Relaxed structures from a DFT study of interstitial H near the interface of SiO2 on relaxed Si0.25Ge0.75(001)

They can include metastable forms and reference structures, such as a clean host or a free molecule. Learned potentials proposed many of the starting structures, and made any amorphous part.

A periodic cell (Ge70H5O72Si66, charge +1), relaxed in r2SCAN:
213
Lattice="11.2212 0 0 0 11.2212 0 0.0683 0.5976 30.4881" pbc="T T T"
O 10.573 5.565 0.103
O 11.131 0.314 0.342
O 5.367 9.297 0.449
O 3.57 11.12 0.429
Ge 6.67 1.17 0.485
Ge 1.668 7.423 0.458
Si 4.789 4.813 0.691
Si 6.675 6.373 0.699
Si 0.964 1.484 0.793
Si 10.077 10.368 0.806
Si 9.63 4.487 0.869
Si 5.879 8.362 1.694
Si 2.754 0.373 1.799
Ge 2.901 5.813 1.845
Ge 5.663 2.931 1.908
Ge 0.097 8.64 1.936
Ge 8.337 0.182 2.011
Ge 11.041 3.031 2.088
Ge 8.302 5.739 2.3
Ge 4.165 1.6 3.305
Ge 1.447 4.404 3.3
Ge 4.292 7.258 3.263
Ge 7.042 9.812 3.298
Ge 1.576 10.021 3.294
Ge 9.856 7.261 3.386
Ge 9.703 1.59 3.495
Ge 7.004 4.186 3.567
Ge 0.03 0.131 4.721
Si 2.81 3.002 4.722
Ge 0.027 5.784 4.749
Si 2.91 8.618 4.723
Ge 5.574 11.295 4.657
Ge 5.561 5.74 4.767
Si 8.472 8.594 4.789
Si 8.43 2.935 4.965
Ge 1.428 1.592 6.111
Si 4.149 4.361 6.134
Ge 1.467 7.22 6.102
Ge 7.056 7.163 6.12
Si 4.223 9.968 6.136
Si 9.853 9.955 6.127
Ge 6.983 1.477 6.151
Si 9.856 4.379 6.171
Ge 2.836 0.153 7.522
Ge 5.545 2.939 7.495
Ge 0.023 2.991 7.544
Ge 2.813 5.771 7.542
Ge 0.027 8.594 7.539
Ge 5.626 8.585 7.518
Ge 8.438 11.299 7.518
Ge 8.467 5.764 7.551
Ge 9.851 1.506 8.908
Ge 6.984 4.352 8.902
Ge 4.189 1.573 8.993
Ge 1.443 4.351 8.992
Ge 4.218 7.194 8.96
Ge 9.822 7.206 8.989
Ge 7.043 9.939 8.981
Ge 1.448 9.976 8.986
Si 8.226 2.73 10.139
Si 2.848 2.998 10.392
Ge 0.06 5.81 10.371
Ge 5.6 5.753 10.372
Si 2.869 8.601 10.375
Si 8.435 8.595 10.385
Ge 5.613 11.356 10.378
Ge 11.242 11.374 10.412
H 9.247 3.607 11.026
Si 9.809 9.961 11.738
Ge 7.029 1.549 11.819
Ge 1.467 1.618 11.787
Si 4.21 4.372 11.766
Ge 1.49 7.196 11.772
Ge 7.027 7.191 11.75
Si 4.234 9.961 11.758
Si 10.062 4.58 12.015
Ge 11.192 8.561 13.094
Ge 5.651 3.069 13.166
Ge 2.843 5.728 13.214
Ge 8.395 5.783 13.2
Ge 5.594 8.578 13.188
Ge 2.909 11.396 13.15
Ge 8.502 11.366 13.19
Ge 0.097 3.001 13.296
Ge 1.398 9.975 14.428
Ge 4.346 1.611 14.585
Ge 9.857 7.122 14.586
Ge 4.153 7.198 14.645
Ge 7.093 9.927 14.583
Ge 9.84 1.614 14.655
Ge 7 4.457 14.705
Ge 1.5 4.369 14.785
Si 2.672 8.608 15.921
Si 8.437 3.033 16.009
Si 8.518 8.552 15.952
Ge 0.094 11.361 15.965
Ge 5.765 11.373 15.999
Si 2.921 2.88 16.077
Ge 11.251 5.828 16.163
Ge 5.573 5.932 16.156
Ge 3.782 10.378 17.037
Si 2.055 0.87 17.139
Si 10.322 9.528 17.128
Si 7.222 1.553 17.349
Si 0.849 7.854 17.27
Si 4.294 4.31 17.416
Si 7.07 7.4 17.441
Ge 9.913 4.217 17.516
H 10.936 3.166 17.973
O 8.439 0.898 18.269
O 7.751 6.278 18.389
O 3.311 5.098 18.512
O 6.496 8.56 18.461
H 3.992 10.019 18.503
Si 5.572 2.673 18.573
O 9.905 9.945 18.665
O 1.876 0.806 18.793
O 1.045 7.732 18.913
O 4.377 1.625 18.994
Si 8.892 5.526 19.251
Si 9.016 11.093 19.386
Si 2.935 1.601 19.735
O 0.901 5.246 19.65
O 2.274 3.056 19.833
Si 2.386 4.64 19.77
O 9.959 6.643 19.765
O 6.284 3.167 19.937
Si 0.34 6.732 19.98
Si 6.655 9.171 19.961
O 7.705 10.394 20.037
O 9.974 0.636 20.462
O 8.17 4.862 20.545
O 5.209 9.699 20.493
Si 6.728 4.277 21.012
O 5.581 5.416 21.032
O 7.152 8.014 20.999
O 3.187 1.014 21.198
O 2.985 5.123 21.176
O 3.975 7.51 21.259
O 0.679 7.184 21.483
Si 4.23 5.979 21.71
Si 4.417 8.993 21.732
Si 10.557 11.476 21.941
O 10.041 9.961 22.146
O 3.122 9.831 22.188
O 0.947 11.457 22.182
O 6.862 3.514 22.412
Si 2.554 11.345 22.38
Si 6.936 7.991 22.612
O 5.535 8.781 22.915
O 9.901 1.251 23.022
Si 0.514 6.927 23.069
O 6.897 6.472 23.152
O 4.236 5.837 23.318
O 11.026 5.508 23.369
O 8.148 8.677 23.38
Si 9.664 9.16 23.488
O 10.764 8.025 23.722
O 3.098 0.639 23.813
O 1.944 7.013 23.797
Si 6.572 3.06 23.931
O 5.185 2.251 24.064
Si 9.327 1.969 24.349
O 9.838 3.478 24.33
O 7.715 2.006 24.366
Si 3.214 6.309 24.488
Si 10.14 5.012 24.628
Si 7.182 5.934 24.662
O 6.582 4.43 24.817
O 8.784 5.869 24.831
O 9.67 10.111 24.756
Si 4.079 1.387 24.867
O 2.788 5.009 25.331
O 3.933 7.387 25.447
O 9.83 1.247 25.711
O 3.171 2.431 25.691
O 6.532 7.003 25.704
O 4.765 11.587 25.939
O 10.987 5.144 25.992
Si 10.232 10.929 25.988
O 0.624 10.787 26.105
Si 3.209 3.875 26.391
Si 5.195 7.598 26.438
O 5.227 9.163 26.867
O 4.652 4.189 27.044
Si 4.514 10.589 27.203
O 9.582 10.303 27.335
O 2.908 10.435 27.372
Si 1.426 11.03 27.496
O 2.184 3.855 27.616
Si 10.734 5.08 27.577
O 1.328 1.38 27.817
O 5.013 6.712 27.784
O 9.229 5.589 27.923
O 10.938 3.561 28.147
Si 5.236 5.156 28.191
O 6.799 4.75 28.314
O 0.58 6.097 28.265
Si 1.176 2.874 28.382
O 5.045 11.175 28.641
Si 10.294 9.754 28.677
O 0.634 10.226 28.663
O 10.329 8.155 28.862
Si 8.069 5.429 29.033
Si 0.17 7.082 29.486
O 4.515 4.95 29.629
H 7.432 2.323 29.737
O 7.532 6.828 29.712
O 1.562 2.853 29.946
O 9.482 10.39 29.918
O 8.668 4.474 30.222
Si 5.096 11.339 30.272
H 2.747 9.045 30.433

A periodic cell (Ge70H5O72Si66, charge +1), relaxed in r2SCAN:
213
Lattice="11.2212 0 0 0 11.2212 0 0.0683 0.5976 30.4881" pbc="T T T"
O 10.601 5.554 0.089
O 11.147 0.313 0.346
Ge 1.684 7.419 0.446
O 5.382 9.302 0.449
O 3.586 11.126 0.427
Ge 6.687 1.17 0.477
Si 4.805 4.814 0.69
Si 6.689 6.379 0.699
Si 0.979 1.485 0.795
Si 10.09 10.368 0.805
Si 9.649 4.492 0.865
Si 5.893 8.369 1.695
Si 2.772 0.377 1.798
Ge 2.916 5.814 1.84
Ge 5.685 2.932 1.901
Ge 0.111 8.633 1.924
Ge 8.35 0.184 2.011
Ge 11.056 3.033 2.09
Ge 8.325 5.753 2.295
Ge 4.19 1.602 3.304
Ge 1.467 4.405 3.3
Ge 4.305 7.26 3.258
Ge 7.056 9.818 3.304
Ge 1.591 10.011 3.277
Ge 9.871 7.274 3.394
Ge 9.716 1.592 3.496
Ge 7.033 4.188 3.554
Ge 0.038 0.108 4.7
Si 2.84 3.005 4.723
Ge 5.594 5.746 4.749
Ge 0.038 5.78 4.743
Si 2.924 8.622 4.718
Ge 5.596 11.303 4.668
Si 8.488 8.61 4.804
Si 8.444 2.938 4.968
Ge 1.457 1.552 6.069
Si 4.209 4.357 6.128
Ge 1.465 7.23 6.087
Ge 7.075 7.163 6.122
Si 4.24 9.965 6.135
Ge 7.005 1.485 6.169
Si 9.87 4.386 6.175
Si 9.861 9.979 6.153
Ge 2.856 0.147 7.524
Ge 11.229 2.907 7.485
Ge 5.599 2.956 7.534
Ge 2.883 5.821 7.493
Ge 0.041 8.604 7.545
Ge 5.645 8.593 7.519
Ge 8.459 5.751 7.566
Ge 8.465 11.345 7.566
Ge 1.672 4.138 8.748
Ge 4.228 1.557 8.991
Ge 9.839 1.569 8.995
Ge 7.044 4.335 8.975
Ge 4.242 7.209 8.978
Ge 9.768 7.263 8.973
Ge 1.454 9.984 8.988
Ge 7.038 9.969 8.987
H 0.547 4.939 9.639
Si 2.892 2.946 10.422
Si 8.457 2.973 10.372
Ge 5.614 5.756 10.374
Si 2.861 8.604 10.375
Si 8.396 8.624 10.4
Ge 5.64 11.377 10.405
Ge 11.242 11.371 10.412
Ge 10.98 5.977 10.644
Si 9.797 9.97 11.745
Ge 1.442 1.611 11.799
Ge 7.08 1.603 11.794
Si 4.22 4.378 11.771
Ge 1.495 7.204 11.806
Ge 7.012 7.193 11.774
Si 4.23 9.973 11.761
Si 9.742 4.307 11.85
Ge 11.165 8.564 13.115
Ge 11.237 3.013 13.236
Ge 5.651 3.057 13.17
Ge 2.829 5.704 13.225
Ge 8.37 5.74 13.191
Ge 5.573 8.582 13.196
Ge 2.896 11.397 13.157
Ge 8.478 11.373 13.193
Ge 1.383 9.979 14.437
Ge 4.331 1.612 14.586
Ge 9.823 7.09 14.57
Ge 4.132 7.195 14.646
Ge 7.075 9.926 14.584
Ge 9.83 1.607 14.65
Ge 1.437 4.346 14.749
Ge 6.964 4.462 14.72
Si 8.496 8.534 15.938
Si 2.653 8.604 15.923
Si 8.419 3.03 16.002
Ge 0.07 11.357 15.973
Ge 5.749 11.372 16.003
Si 2.88 2.875 16.058
Ge 11.229 5.821 16.152
Ge 5.542 5.931 16.167
Ge 3.766 10.373 17.038
Si 2.035 0.863 17.138
Si 10.297 9.514 17.119
Si 7.208 1.554 17.347
Si 0.828 7.842 17.264
Si 4.253 4.303 17.405
Si 7.049 7.398 17.44
Ge 9.894 4.212 17.51
H 10.918 3.164 17.971
O 8.422 0.898 18.27
O 7.733 6.277 18.388
O 3.28 5.084 18.513
O 6.483 8.562 18.461
H 3.971 10.014 18.505
Si 5.546 2.673 18.558
O 9.876 9.932 18.656
O 1.858 0.803 18.793
O 1.028 7.718 18.907
O 4.356 1.622 18.985
Si 8.877 5.523 19.245
Si 9 11.087 19.381
Si 2.919 1.594 19.734
O 0.879 5.235 19.663
Si 2.365 4.63 19.778
O 9.941 6.639 19.767
O 2.255 3.046 19.85
O 6.249 3.177 19.924
Si 0.322 6.725 19.98
Si 6.643 9.171 19.962
O 7.69 10.396 20.041
O 9.967 0.624 20.455
O 8.154 4.853 20.537
O 5.196 9.697 20.496
Si 6.71 4.276 21.002
O 5.57 5.423 21.03
O 7.143 8.014 20.997
O 3.182 1 21.194
O 2.973 5.12 21.178
O 3.958 7.51 21.258
O 0.666 7.185 21.481
Si 4.217 5.979 21.707
Si 4.406 8.988 21.735
Si 10.549 11.467 21.934
O 10.037 9.951 22.144
O 3.113 9.825 22.198
O 0.938 11.452 22.18
O 6.845 3.507 22.4
Si 2.545 11.34 22.38
Si 6.93 7.988 22.61
O 5.525 8.772 22.916
O 9.89 1.241 23.015
O 6.898 6.468 23.147
Si 0.505 6.921 23.066
O 4.229 5.838 23.317
O 11.02 5.5 23.363
O 8.138 8.678 23.381
Si 9.657 9.153 23.487
O 10.752 8.014 23.724
O 3.085 0.641 23.813
O 1.934 7.006 23.797
Si 6.563 3.055 23.92
O 5.175 2.249 24.057
Si 9.317 1.962 24.34
O 9.828 3.47 24.319
O 7.704 2 24.354
Si 3.208 6.307 24.487
Si 10.133 5.002 24.621
Si 7.178 5.928 24.656
O 6.576 4.425 24.808
O 8.78 5.861 24.832
O 9.67 10.105 24.756
Si 4.073 1.385 24.864
O 2.789 5.007 25.333
O 3.926 7.386 25.447
O 9.819 1.243 25.705
O 3.172 2.429 25.696
O 6.527 6.997 25.698
O 4.765 11.585 25.932
O 10.984 5.128 25.984
Si 10.23 10.928 25.985
O 0.623 10.793 26.103
Si 3.214 3.875 26.392
Si 5.192 7.595 26.433
O 5.226 9.161 26.862
O 4.658 4.188 27.045
Si 4.516 10.588 27.198
O 9.584 10.302 27.335
O 2.91 10.44 27.37
Si 1.428 11.034 27.493
O 2.192 3.857 27.62
Si 10.739 5.08 27.57
O 1.329 1.383 27.819
O 5.015 6.712 27.782
O 9.236 5.591 27.923
O 10.946 3.567 28.155
Si 5.242 5.157 28.19
O 0.587 6.107 28.242
O 6.806 4.754 28.316
Si 1.183 2.877 28.384
O 5.051 11.173 28.635
Si 10.298 9.755 28.676
O 0.638 10.226 28.66
O 10.334 8.157 28.868
Si 8.077 5.434 29.033
Si 0.184 7.082 29.472
O 4.526 4.953 29.63
H 7.455 2.321 29.731
O 7.543 6.834 29.709
O 1.574 2.853 29.948
O 9.49 10.396 29.918
O 8.676 4.482 30.226
Si 5.109 11.341 30.265
H 2.76 9.046 30.429

A periodic cell (Ge70H5O72Si66, charge +1), relaxed in r2SCAN:
213
Lattice="11.2212 0 0 0 11.2212 0 0.0683 0.5976 30.4881" pbc="T T T"
O 10.608 5.559 0.106
O 11.163 0.316 0.352
O 3.6 11.128 0.432
Ge 6.705 1.169 0.481
Ge 1.698 7.422 0.457
O 5.392 9.302 0.456
Si 4.816 4.816 0.698
Si 6.7 6.379 0.706
Si 0.994 1.489 0.802
Si 10.107 10.371 0.812
Si 9.658 4.488 0.873
Si 5.904 8.368 1.702
Si 2.787 0.379 1.805
Ge 5.705 2.934 1.904
Ge 2.929 5.816 1.852
Ge 0.129 8.64 1.936
Ge 8.366 0.184 2.017
Ge 11.072 3.035 2.098
Ge 8.33 5.742 2.304
Ge 4.211 1.604 3.303
Ge 1.482 4.406 3.311
Ge 4.319 7.26 3.271
Ge 7.072 9.816 3.306
Ge 1.608 10.019 3.294
Ge 9.889 7.26 3.386
Ge 9.731 1.592 3.502
Ge 7.033 4.191 3.574
Ge 0.06 0.129 4.72
Si 2.874 3.011 4.721
Si 2.938 8.62 4.731
Ge 5.607 11.301 4.67
Ge 5.588 5.743 4.778
Ge 0.055 5.785 4.756
Si 8.498 8.586 4.789
Si 8.461 2.938 4.971
Ge 1.496 1.581 6.082
Ge 1.496 7.218 6.108
Ge 7.084 7.161 6.131
Si 9.887 9.942 6.125
Si 4.256 9.969 6.143
Ge 7.009 1.498 6.165
Si 4.199 4.362 6.165
Si 9.873 4.387 6.18
Ge 2.875 0.152 7.534
Ge 0.123 3.027 7.497
Ge 0.051 8.584 7.548
Ge 5.652 8.59 7.53
Ge 8.435 11.271 7.507
Ge 5.599 2.95 7.552
Ge 2.84 5.774 7.554
Ge 8.488 5.771 7.576
Ge 10.125 1.312 8.708
Ge 4.211 1.581 9.012
Ge 1.466 4.373 9.02
Ge 7.014 4.388 8.97
Ge 4.231 7.207 8.971
Ge 9.847 7.206 9.005
Ge 1.5 9.943 8.984
Ge 7.058 9.941 9.014
H 9.167 2.27 9.697
Si 2.863 3.002 10.407
Ge 5.595 5.785 10.392
Ge 11.227 5.757 10.405
Si 2.88 8.579 10.399
Si 8.446 8.586 10.401
Ge 0.1 11.32 10.446
Ge 5.637 11.38 10.404
Si 8.273 3.18 10.608
Ge 1.478 1.634 11.811
Si 4.214 4.382 11.784
Si 9.852 4.396 11.85
Ge 1.46 7.167 11.772
Ge 7.03 7.198 11.784
Si 4.242 9.97 11.77
Si 9.804 9.964 11.751
Ge 7.033 1.58 11.861
Ge 11.187 8.556 13.103
Ge 11.249 3.012 13.248
Ge 5.631 3.076 13.209
Ge 2.827 5.727 13.223
Ge 8.415 5.767 13.192
Ge 5.59 8.586 13.206
Ge 2.909 11.397 13.167
Ge 8.5 11.374 13.212
Ge 1.394 9.971 14.434
Ge 4.326 1.613 14.613
Ge 9.845 7.116 14.586
Ge 7.088 9.931 14.598
Ge 9.846 1.613 14.667
Ge 7 4.476 14.715
Ge 4.145 7.196 14.652
Ge 1.455 4.355 14.754
Si 2.668 8.607 15.93
Si 8.433 3.036 16.012
Si 8.511 8.546 15.955
Ge 0.09 11.354 15.975
Ge 5.761 11.378 16.017
Si 2.881 2.883 16.078
Ge 11.244 5.827 16.159
Ge 5.564 5.934 16.167
Ge 3.777 10.376 17.049
Si 10.315 9.521 17.133
Si 2.046 0.866 17.151
Si 0.844 7.847 17.274
Si 7.221 1.561 17.358
Si 4.271 4.309 17.412
Si 7.063 7.402 17.45
Ge 9.909 4.219 17.517
H 10.934 3.171 17.977
O 8.437 0.905 18.279
O 7.746 6.281 18.398
O 3.302 5.097 18.52
O 6.494 8.565 18.471
H 3.983 10.015 18.515
Si 5.559 2.677 18.569
O 9.898 9.944 18.669
O 1.869 0.805 18.806
O 1.043 7.724 18.917
O 4.37 1.622 18.995
Si 8.89 5.526 19.254
Si 9.015 11.095 19.392
Si 2.933 1.599 19.743
O 0.896 5.241 19.667
O 2.274 3.054 19.848
Si 2.384 4.638 19.781
O 9.956 6.642 19.775
O 6.258 3.182 19.937
Si 0.337 6.729 19.988
Si 6.656 9.176 19.971
O 7.704 10.4 20.046
O 9.977 0.634 20.468
O 8.168 4.856 20.545
O 5.211 9.704 20.506
Si 6.723 4.281 21.012
O 5.586 5.432 21.04
O 7.157 8.02 21.008
O 3.192 1.012 21.206
O 2.99 5.123 21.184
O 3.97 7.516 21.264
O 0.681 7.185 21.49
Si 4.231 5.986 21.714
Si 4.418 8.994 21.742
Si 10.561 11.473 21.946
O 3.125 9.832 22.203
O 10.048 9.957 22.153
O 0.95 11.457 22.191
O 6.859 3.514 22.41
Si 2.557 11.346 22.389
Si 6.942 7.994 22.62
O 5.536 8.775 22.925
O 9.903 1.246 23.028
Si 0.517 6.923 23.074
O 6.912 6.474 23.157
O 4.242 5.846 23.324
O 11.031 5.501 23.372
O 8.148 8.687 23.392
Si 9.669 9.158 23.495
O 10.761 8.016 23.729
O 3.099 0.643 23.823
O 1.945 7.009 23.808
Si 6.575 3.061 23.929
O 5.187 2.254 24.065
O 9.842 3.474 24.337
O 7.716 2.005 24.365
Si 9.329 1.966 24.354
Si 3.22 6.31 24.495
Si 10.147 5.006 24.633
Si 7.191 5.932 24.665
O 6.588 4.43 24.817
O 8.793 5.865 24.843
O 9.687 10.107 24.764
Si 4.087 1.387 24.872
O 2.804 5.006 25.337
O 3.937 7.388 25.457
O 9.828 1.245 25.718
O 3.185 2.429 25.707
O 6.539 7.002 25.707
O 4.782 11.587 25.939
O 10.999 5.137 25.995
Si 10.243 10.931 25.995
O 0.636 10.799 26.112
Si 3.226 3.876 26.4
Si 5.204 7.598 26.442
O 5.238 9.163 26.871
O 4.67 4.191 27.053
Si 4.53 10.591 27.205
O 9.598 10.3 27.343
O 2.924 10.445 27.377
Si 1.441 11.037 27.502
O 2.203 3.861 27.627
Si 10.752 5.083 27.58
O 1.342 1.386 27.832
O 5.027 6.714 27.791
O 9.249 5.595 27.93
O 10.958 3.569 28.163
Si 5.254 5.159 28.198
O 6.818 4.755 28.324
O 0.599 6.107 28.259
Si 1.196 2.881 28.393
O 5.067 11.175 28.643
Si 10.313 9.756 28.684
O 0.653 10.226 28.668
O 10.347 8.158 28.879
Si 8.09 5.433 29.039
Si 0.195 7.083 29.488
O 4.537 4.954 29.638
H 7.471 2.316 29.733
O 7.557 6.833 29.719
O 9.506 10.398 29.926
O 1.587 2.86 29.957
O 8.692 4.479 30.228
Si 5.123 11.342 30.272
H 2.776 9.045 30.433

A periodic cell (Ge70H5O72Si66, charge +1), relaxed in r2SCAN:
213
Lattice="11.2212 0 0 0 11.2212 0 0.0683 0.5976 30.4881" pbc="T T T"
O 10.606 5.565 0.103
O 11.156 0.328 0.341
Ge 1.687 7.437 0.449
O 3.587 11.135 0.437
Ge 6.682 1.189 0.473
O 5.379 9.31 0.453
Si 4.813 4.825 0.69
Si 6.696 6.388 0.698
Si 0.985 1.499 0.802
Si 10.097 10.387 0.804
Si 9.652 4.502 0.874
Si 5.901 8.377 1.695
Si 2.775 0.387 1.81
Ge 2.928 5.83 1.834
Ge 5.68 2.942 1.91
Ge 0.12 8.658 1.931
Ge 8.357 0.216 1.998
Ge 11.06 3.044 2.099
Ge 8.325 5.763 2.302
Ge 4.189 1.611 3.318
Ge 1.492 4.412 3.287
Ge 4.313 7.268 3.265
Ge 7.063 9.849 3.282
Ge 1.595 10.031 3.3
Ge 9.881 7.287 3.386
Ge 9.721 1.605 3.507
Ge 7.029 4.198 3.561
Ge 0.051 0.144 4.73
Si 2.839 3.013 4.739
Ge 0.082 5.805 4.718
Si 2.934 8.629 4.728
Ge 5.6 11.309 4.672
Ge 5.579 5.736 4.766
Si 8.505 8.656 4.771
Si 8.44 2.952 4.974
Ge 1.446 1.601 6.123
Si 9.939 4.368 6.128
Ge 1.496 7.23 6.108
Ge 7.048 7.237 6.063
Si 4.243 9.975 6.148
Ge 7.017 1.479 6.177
Si 4.174 4.374 6.163
Si 9.87 9.994 6.159
Ge 8.713 6.018 7.342
Ge 5.53 2.892 7.516
Ge 0.064 8.622 7.539
Ge 5.641 8.6 7.546
Ge 2.841 11.367 7.532
Ge 0.043 2.984 7.573
Ge 2.82 5.771 7.561
Ge 8.47 11.339 7.579
H 7.726 5.061 8.256
Ge 4.176 1.543 9.034
Ge 9.846 1.567 8.987
Ge 1.448 4.357 9.009
Ge 4.221 7.191 8.969
Ge 9.901 7.253 9.048
Ge 1.466 9.979 9.01
Ge 7.057 9.955 9.002
Ge 6.807 4.084 9.215
Si 8.488 2.9 10.45
Si 2.833 2.984 10.415
Ge 11.226 5.721 10.42
Si 2.858 8.574 10.398
Si 8.426 8.592 10.405
Ge 0.022 11.369 10.423
Ge 5.633 11.357 10.419
Ge 5.546 5.766 10.452
Ge 1.455 1.599 11.814
Ge 7.066 1.556 11.841
Si 4.173 4.345 11.82
Si 9.814 4.326 11.802
Ge 1.451 7.148 11.775
Ge 7.04 7.172 11.79
Si 4.233 9.946 11.772
Si 9.805 9.954 11.757
Ge 11.178 8.534 13.102
Ge 5.647 3.041 13.192
Ge 11.236 2.996 13.236
Ge 2.799 5.704 13.244
Ge 8.418 5.712 13.17
Ge 5.583 8.559 13.204
Ge 8.483 11.337 13.223
Ge 2.902 11.375 13.165
Ge 1.386 9.95 14.433
Ge 4.331 1.589 14.602
Ge 9.834 7.077 14.57
Ge 7.076 9.897 14.607
Ge 9.836 1.592 14.658
Ge 6.991 4.452 14.706
Ge 4.136 7.174 14.652
Ge 1.43 4.326 14.761
Si 8.504 8.508 15.95
Si 2.66 8.587 15.928
Si 8.424 3.014 16.006
Ge 0.08 11.336 15.97
Ge 5.75 11.351 16.019
Si 2.878 2.858 16.067
Ge 11.228 5.804 16.161
Ge 5.558 5.911 16.162
Si 2.037 0.846 17.146
Si 10.305 9.499 17.123
Ge 3.765 10.355 17.051
Si 0.834 7.826 17.267
Si 7.212 1.54 17.353
Si 4.261 4.287 17.403
Si 7.055 7.378 17.45
Ge 9.895 4.196 17.517
H 10.921 3.15 17.978
O 8.43 0.889 18.273
O 7.732 6.258 18.403
O 3.293 5.08 18.51
O 6.488 8.545 18.469
H 3.968 9.994 18.517
Si 5.55 2.659 18.563
O 9.886 9.923 18.66
O 1.86 0.792 18.802
O 1.032 7.707 18.911
O 4.364 1.602 18.992
Si 8.881 5.504 19.253
Si 9.008 11.077 19.383
Si 2.925 1.584 19.737
O 0.889 5.224 19.663
O 2.271 3.041 19.845
Si 2.378 4.624 19.774
O 9.946 6.621 19.771
O 6.245 3.173 19.929
Si 0.327 6.712 19.982
Si 6.65 9.161 19.966
O 7.698 10.386 20.042
O 9.973 0.616 20.459
O 8.162 4.837 20.548
O 5.205 9.691 20.502
Si 6.712 4.269 21.006
O 5.581 5.425 21.035
O 7.152 8.009 21.007
O 3.183 0.999 21.202
O 2.984 5.114 21.175
O 3.962 7.507 21.262
O 0.672 7.17 21.484
Si 4.224 5.976 21.708
Si 4.412 8.985 21.74
Si 10.553 11.461 21.939
O 10.038 9.947 22.15
O 3.12 9.822 22.204
O 0.941 11.445 22.188
O 6.84 3.503 22.406
Si 2.549 11.336 22.386
Si 6.935 7.985 22.618
O 5.529 8.767 22.923
O 9.894 1.238 23.019
Si 0.51 6.912 23.069
O 6.905 6.466 23.157
O 4.234 5.835 23.318
O 11.027 5.492 23.372
O 8.141 8.678 23.394
Si 9.662 9.148 23.492
O 10.754 8.005 23.723
O 3.087 0.638 23.82
O 1.938 7.002 23.802
Si 6.564 3.053 23.927
O 5.176 2.249 24.069
Si 9.319 1.959 24.343
O 9.831 3.467 24.329
O 7.706 1.997 24.357
Si 3.215 6.305 24.489
Si 10.139 4.998 24.63
Si 7.185 5.925 24.665
O 6.583 4.422 24.816
O 8.787 5.858 24.843
O 9.687 10.097 24.762
Si 4.074 1.382 24.871
O 2.801 5.005 25.337
O 3.933 7.386 25.447
O 9.818 1.24 25.709
O 3.173 2.425 25.706
O 6.533 6.995 25.707
O 4.767 11.581 25.938
O 10.992 5.125 25.993
Si 10.236 10.928 25.99
O 0.629 10.805 26.115
Si 3.221 3.873 26.398
Si 5.196 7.594 26.437
O 5.228 9.159 26.872
O 4.666 4.181 27.051
Si 4.518 10.587 27.205
O 9.588 10.302 27.34
O 2.912 10.439 27.38
Si 1.433 11.039 27.505
O 2.198 3.863 27.625
Si 10.748 5.082 27.578
O 1.341 1.387 27.841
O 5.014 6.709 27.785
O 9.245 5.595 27.929
O 10.955 3.571 28.168
Si 5.249 5.156 28.192
O 6.814 4.76 28.32
O 0.592 6.112 28.253
Si 1.193 2.884 28.396
O 5.052 11.178 28.642
Si 10.301 9.759 28.682
O 0.641 10.228 28.669
O 10.334 8.162 28.878
Si 8.084 5.439 29.037
Si 0.186 7.089 29.481
O 4.535 4.951 29.634
H 7.432 2.349 29.721
O 7.552 6.842 29.711
O 9.494 10.405 29.923
O 1.586 2.871 29.96
O 8.682 4.49 30.233
Si 5.108 11.35 30.27
H 2.766 9.058 30.425
